formula  space group  case  theory  calculated band gap [eV]  experiment
LaTeF  C2/m  -  CAM-B3LYP+SOC  4.0  -
rhombohedral CdGa₄As₄Se  R3m  -  r2SCAN  0.7  -
tetragonal AlB₂N₂P  I4̄m2  -1.5% uniaxial strain along [001]  TASK  1.6  -
ScAlCO  R-3m  -  MS0  0.8  -
Cs6Au4BrCl  I4/mmm  -  DD-RSH-CAM  2.6  -
tetragonal CoPdPt₂N  P4/mmm  -  r2SCAN  0.0  -
CdY4Se7  Cm  -  GW (G0W0 from PBEsol)  1.5  -
tetragonal LiBS₂ (lithium metathioborate)  I4̄2d  -  r2SCAN  2.8  -
cubic TiCu₂Al  F4̄3m  on the lattice of TiCu2Ga  HSE06  0.0  -
monoclinic HfSnGe₂O₈  C2/m  -  PBEsol  1.8  -
monoclinic Nb₆C₅  C2/m  -  LDA  0.0  Nb6C5 (phase not stated): band gap = 0 eV (a metal, no gap)
tetragonal ZrTiPd  P4/nmm  -1.6% biaxial strain in the (001) plane  HSE06  0.0  -
orthorhombic SrCaHf₂O₆  Imm2  -  HSE06  5.7  -
tetragonal YGaO₂S  P4mm  -  PBEsol  1.9  -
NbIrNiZn  I-4m2  -  LAK  0.0  -
orthorhombic Sc₄Nb₃Se  Cmmm  -  rev-vdW-DF2  0.0  -